{"compound": "interstitial O near the interface of SiO2 on Si0.5Ge0.5(001) strained to Si", "system": "2.4 Å into the amorphous SiO2 from interface 1, bonded to 2 Si at charge 0, bonded to 2 Si at charge -2", "method": "HSE06", "remark": "one site in one model; one charge is only metastable; the defect moves or rebonds away from this site; its depth differs with its charge; this method missed its lab check", "0/-1 CTL relative to the Si₀.₅Ge₀.₅ VBM [eV]": -0.09, "E_c − E(0/-1), Si₀.₅Ge₀.₅ [eV]": 0.83, "0/-1 trap level above the valence band edge of amorphous SiO₂ [eV]": 4.26, "energy from the 0/-1 transition level up to the amorphous SiO₂ CBM [eV]": 3.21}